Zn2Ni3W(110) slab (No. 123), 5.6 Å thick / hybrid DFT (HSE06) (remark: doubtful: it includes the strain energy of another functional's geometry) / specific surface energy 2.22 J m⁻²
NiFe2Mn(11-20) slab (No. 156), 7.3 Å thick / vdW-DF-cx (remark: doubtful: it includes the strain energy of another functional's geometry) / specific surface energy 2.33 J m⁻²